With RPA+ on HSE06's orbitals, we obtain for migration of the Ca vacancy in CaO (rock-salt, -2 charge state) (remark: not checked against measurements) a migration barrier (one hop, over the shortest distance, 3.39 Å) of 2.18 eV.

Calculations on LiIn(IO3)4 [P-1] with r²SCAN+rVV10 yield an exfoliation energy of 38.1 meV/Å², an exfoliation energy of 66 meV/atom and a layer ionisation energy of 7.24 eV.

Calculations on the (10-1) surface of Gd(SO4)(OH) [P21/c] (ending in O (out of O4H2) over O (out of GdO), S, O, Gd (out of GdO), O, O3H2 (out of O4H2) and O, from the bulk band edges) with HSE06 hybrid DFT yield an ionization potential of 8.9 eV.

With r²SCAN+U, we obtain for alpha-Cr2SrO4 an energy of formation of -2.7 eV per atom.

Calculations on the Mo self-interstitial in 2H-MoS2 (Δμ at the growth limit of lowest defect ΔHf) with r²SCAN+rVV10 with HSE06 band edges (remark: further charges may be stable) yield a formation energy with Fermi level in mid gap of 3.76 eV.

Calculations on the (110) surface of YAg2CuF8 [P-1] (ending in F over F and 2 F) with r2SCAN meta-GGA yield an outer atoms move out from slab middle (F) of 0.00 Å.

Calculations on a (10-11) slab of Co2CaF6 [P-31m] (terminated by F over F and Co) with r²SCAN+U yield a moment within spheres of topmost atoms (Co) of 2.57 μB.

Calculations on VTaCSe2 [P3m1] with r²SCAN+rVV10 yield a layer thickness between outermost nuclei of 5.68 Å, a layer strain when freed of 0.0 %, a layer spacing in the crystal of 8.92 Å and a shortest contact between layers of 3.74 Å.

With r2SCAN meta-GGA, we obtain for a self-trapped hole (STH) in IrS2 [Pnma] (remark: no self-trapped carrier was found) a trapping energy of 0.00 eV.

Calculations on a neutral Fe vacancy in CuAl2-type FeGe2 (iron-rich environment) with r2SCAN meta-GGA yield a unrelaxed formation energy of 1.37 eV and a change of net moment of 2.6 μB.

With HSE06 hybrid DFT, we obtain for the complex formed by a Ge atom occupying a Zr lattice site and interstitial F in monoclinic ZrO2 [P21/c] (remark: Ge_Zr–F_i can rearrange into a lower defect; F_i can rearrange into a lower defect) a binding energy (positive if they attract) (Fermi level at mid-gap) of 0.26 eV and a binding energy (positive if they attract) (Fermi level at the conduction band's bottom) of -0.02 eV.

Calculations on a P atom occupying a Si lattice site in CdAg2SiTe4 [I-42m] with r²SCAN+rVV10 with HSE06 band edges yield a unpaired electrons (charge +1) of 0.00, a unpaired electrons (charge 0) of 1 and a unpaired electrons (charge -1) of 0.00.